Ga2AgBaSi (space group Imm2, #44) was studied in r2SCAN, where its Ba 5p orbital occupancy per atom equals 5.9, its band center ε_5p − EF of occupied Ba states equals -13.44 eV, its Ag 4d orbital occupancy per atom equals 9.8, its band center ε_4d − EF of occupied Ag states equals -5.15 eV, its Ga 4s orbital occupancy per atom equals 1.2 and its band center ε_4s − EF of occupied Ga states equals -6.46 eV. Within r2SCAN+rVV10, Tc2YbO8 (space group P-3m1, #164) is found to have an unscreened plasma frequency of 0.70 eV, a root-mean-square Fermi velocity of 0.90 ×10⁵ m/s, a resistivity–mean free path product (ρλ) of 133 ×10⁻¹⁶ Ω m², a plasma frequency along the direction where it is lowest of 0.59 eV, a ħω_p (max) of 0.75 eV and a ρλ product along the best axis of 128 ×10⁻¹⁶ Ω m². Mn3I7Br (space group P3m1) was studied in r2SCAN+U+rVV10, where its size of the spin moment per manganese atom with spin-orbit interaction included equals 4.44 Bohr magnetons and its total spin magnetic moment with spin-orbit coupling equals 13.40 μB per formula unit. Within r2SCAN, GaMg2Sr2 (space group C2/c, #15) is found to have a volume-specific absorption cross-section σ_abs/V of a small sphere in H₂O (400–700 nm) of 25 μm²/μm³ and a volume-specific absorption cross-section σ_abs/V of a small sphere in H₂O (700–1350 nm) of 4.8 μm²/μm³. Within r2SCAN, In4RuY (space group Pmma, #51) is found to have a λ at the reflectance dip of 440 nm and a dip reflectance of 50 %. C22H22N6O4 (space group P-1, #2) was studied in r2SCAN+rVV10 shifted to the HSE06 gap, where its RI (long-wavelength limit) equals 1.77, its optical dielectric constant equals 3.13, its n(589 nm) equals 1.82, its birefringence in the long-wavelength limit equals 0.222, its birefringence (λ = 589 nm) equals 0.244 and its Abbe coefficient equals 21. InNi4La (space group Cmmm, #65) was studied in r2SCAN, where its stiffness matrix element C11 equals 187 GPa, its stiffness matrix element C12 equals 85.6 GPa, its stiffness matrix element C13 equals 102 GPa, its stiffness matrix element C22 equals 216 GPa, its stiffness matrix element C23 equals 76.0 GPa and its stiffness matrix element C33 equals 223 GPa. Within r2SCAN+rVV10, Cs6Au2I3Cl (space group C2/m) is found to have an E_hull of 71 meV per atom, a cohesive energy per atom of 2.82 eV/atom, a ρ_calc of 4.46 g cm⁻³ and a formation energy with SOC of -1.300 eV/atom. Within r2SCAN+U, Ca5VO6 (space group C2/m) is found to have an average volume of calcium atoms by Bader partitioning of 11.3 Å3, an average volume of vanadium atoms by Bader partitioning of 11.2 Å3 and an average volume of oxygen atoms by Bader partitioning of 14.8 Å3. TlHgSc2 (space group Fm-3m, #225) was studied in r2SCAN, where its reflectance at 450 nm equals 53 %, its reflectance at 550 nm equals 51 %, its reflectance at 633 nm equals 51 % and its reflectance at 650 nm equals 50 %. SnInCu4Mn2 (space group R-3m, #166) was studied in r2SCAN, where its net magnetization equals 1.01 μ_B/atom. Fe2AcYO6 (space group Cm, #8) was studied in r2SCAN+U shifted to the HSE06 gap, where its RI (long-wavelength limit) equals 2.20, its optical dielectric constant equals 4.85, its n(589 nm) equals 2.28, its birefringence in the long-wavelength limit equals 0.030, its birefringence (λ = 589 nm) equals 0.029 and its Abbe coefficient equals 20. Within r2SCAN, Ni8Mn3Sc (space group P3m1, #156) is found to have a saturation magnetization of 1.25 T and an electron spin polarisation at εF of -62 %. Within r2SCAN, MoTa (space group P2_1/m, #11) is found to have an average partial charge on tantalum by Bader partitioning of 0.47 e and an average partial charge on molybdenum by Bader partitioning of -0.47 e. InAu2CaBa (space group I-4m2, #119) was studied in r2SCAN, where its unscreened plasma frequency equals 3.81 eV, its root-mean-square Fermi velocity equals 5.38 ×10⁵ m/s, its resistivity–mean free path product (ρλ) equals 19.2 ×10⁻¹⁶ Ω m², its plasma frequency along the direction where it is lowest equals 3.41 eV, its ħω_p (max) equals 4.00 eV and its ρλ product along the best axis equals 16.8 ×10⁻¹⁶ Ω m². Al3Au2Sc3 (space group P-62m, #189) was studied in r2SCAN, where its Sc 3d orbital occupancy per atom equals 1.9, its band center ε_3d − EF of occupied Sc states equals -2.23 eV, its Au 5d orbital occupancy per atom equals 9.5, its band center ε_5d − EF of occupied Au states equals -5.72 eV, its Al 3p orbital occupancy per atom equals 2.5 and its band center ε_3p − EF of occupied Al states equals -2.68 eV. Within r2SCAN+rVV10, AgScTe2 (space group P-4m2) is found to have a Te 5p orbital occupancy per atom of 4.6 and a normalized first moment of the occupied Te 5p projected density of states about the VBM of -1.80 eV. Within r2SCAN, ZnCuNb2 (space group P4/mmm, #123) is found to have a λ at the reflectance dip of 550 nm and a dip reflectance of 49 %. Within r2SCAN, BiMg7 (space group Fm-3m, #225) is found to have a real part ε1 of the complex permittivity for 633 nm light of -22 and an imaginary part of the dielectric function at 633 nm of 28. Cu5O12P2 (space group P-1, #2) was studied in r2SCAN, where its average partial charge on copper by Bader partitioning equals 1.37 e, its average partial charge on phosphorus by Bader partitioning equals 3.86 e and its average partial charge on oxygen by Bader partitioning equals -1.22 e. NaAuGeTe3 (space group P21/m) was studied in r2SCAN+rVV10, where its magnitude of the Ge quadrupole coupling constant equals 22.8 MHz and its highest Ge NQR frequency equals 3.70 MHz. Within r2SCAN, ScCuOSe (space group P4/nmm, #129) is found to have a mean atomic volume of 14.7 Å³ per atom. SrTeSe2 (space group P1) was studied in r2SCAN+rVV10, where its electron effective mass me* at 2° to [01−1] equals 0.12 mₑ, its electron effective mass me* at 6° to [1−1−1] equals 1.6 mₑ and its effective mass mn* for electrons 15° away from the a axis equals 2.9 mₑ. Within r2SCAN+rVV10, PdLa8As3Te4 (space group R-3m, #166) is found to have a Te 5p projected DOS at the Fermi level (states/eV per Te atom) of 0.055.